CaFeMnN₄Nb (space group P4̄2₁m) was studied in r²SCAN, where its ρ_calc equals 5.23 g/cm³, its formation energy ΔEcp relative to the most competing phases equals 36 meV per atom and its atomization energy per atom equals 5.30 eV/atom. GeMo₂N₄ (space group Cmc2₁) was studied in r²SCAN, where its ρ_calc equals 7.04 g/cm³, its formation energy ΔEcp relative to the most competing phases equals 53 meV per atom, its atomization energy per atom equals 5.28 eV/atom and its D(EF) equals 0.13 per eV per atom. Within r²SCAN, Hf₂NbO₆ (space group P2₁/c) is found to have a theoretical direct band gap of 0.64 eV. Within r²SCAN, Cr2Cd2C (space group P-3m1) is found to have a cell volume per atom of 14.8 Å³/atom. AlTiSe3 (space group P21/m) was studied in r2SCAN+rVV10, where its cell volume per atom equals 21.8 Å³/atom. Within r2SCAN+rVV10, Sn2VO3(BO3) (space group P21/c) is found to have a theoretical Eg of 1.13 eV. Within r²SCAN, the (112) surface of Ta₃W (space group P4/mmm) is found to have an electron work function of 4.34 eV. CsF₃V (space group P6₃mc) was studied in r2SCAN+U, where its theoretical direct band gap equals 3.53 eV and its bandgap calculated with spin–orbit coupling (SOC) equals 3.44 eV. Bi₅Ta₃ (space group P6/mmm) was studied in r2SCAN+rVV10, where its theoretical Eg equals 0.00 eV. O₆V₂Zr (space group C2/c) was studied in r2SCAN+U, where its ρ_calc equals 5.06 g/cm³ and its formation energy ΔEcp relative to the most competing phases equals 26 meV per atom. BiC₃Pd₅ (space group P3̄m1) was studied in r²SCAN, where its E_f equals 0.15 eV/atom. KNiO₂ (space group C2/m) was studied in r²SCAN (remark: the magnetic order is undecided), where its total magnetic moment per atom equals 0.00 μB/atom. Cl₇CsSb₂ (space group Pnma) was studied in r²SCAN, where its E_f equals -1.30 eV/atom. Ti3Nb2Mn6Zn (space group P-3m1) was studied in r²SCAN, where its theoretical Eg equals 0.00 eV. Nd₂NiO₆Pt (space group P2₁/c) was studied in r²SCAN, where its cell volume per atom equals 12.1 Å³/atom. Within r²SCAN, CMn₇ (space group C2/m) is found to have an E_f of -0.02 eV/atom. Bi₂FeO₆Pd (space group P1̄) was studied in r2SCAN+U+rVV10, where its E_f equals -1.13 eV/atom. Cu₂FeO₇Rh₃ (space group P6₃/mmc) was studied in r2SCAN+U, where its bulk modulus B equals 198 GPa. Within r2SCANh, AuGaTe₂ (space group I4̄2m) is found to have a theoretical Eg of 1.22 eV. Within r²SCAN, Co₃Tc (space group P6₃/mmc) is found to have a bulk modulus B of 225 GPa. Within r2SCAN with spin-orbit coupling in second variation, AlMnTh (space group Imma) is found to have an orbital moment mL of the most magnetic atom calculated with r²SCAN of -0.029 μB. The (0001) surface of K4CdSbP (space group R3m) was studied in r²SCAN, where its surface energy equals 0.16 J/m^2. Within r²SCAN, K₂SiZn (space group Cmcm) is found to have a G of 10 GPa and a modulus of elasticity of 25 GPa. IrSnZr₂ (space group P2₁/c) was studied in r²SCAN, where its ρ_calc equals 9.72 g/cm³, its formation energy ΔEcp relative to the most competing phases equals 74 meV per atom, its atomization energy per atom equals 6.17 eV/atom and its D(EF) equals 0.62 per eV per atom. Ag₃NbNiO₅ (space group P1̄) was studied in r2SCAN+U, where its formation energy ΔEcp relative to the most competing phases equals 10 meV per atom. BaAl2ZrO6 (space group C2/c) was studied in r²SCAN, where its E_f equals -3.42 eV/atom. Within r2SCAN+rVV10, Bi2CuInO6 (space group P-1) is found to have a cell volume per atom of 12.9 Å³/atom. BiPaS₄ (space group Pmc2₁) was studied in HSE06 with spin-orbit coupling, where its ΔEg (smallest vertical gap minus band gap, HSE06 with SOC) equals 0.27 eV and its HSE06 band gap reduction due to spin-orbit coupling equals 0.09 eV. The (101̄) surface of Cu₇Ge₈S₂₄Sb₅ (space group P1) was studied in r2SCAN+rVV10 (remark: may be polar), where its surface energy equals 0.44 J/m^2. Within r2SCAN+U, MgMnScO4 (space group C2/c) is found to have a ρ_calc of 3.92 g/cm³ and a formation energy ΔEcp relative to the most competing phases of 39 meV per atom. Within r²SCAN, NbSiV₂ (space group P4₂/mmc) (remark: the magnetic order is undecided) is found to have a total magnetic moment per atom of 0.00 μB/atom. O₄SnSr₃ (space group P2₁/m) was studied in r²SCAN, where its cell volume per atom equals 17.3 Å³/atom.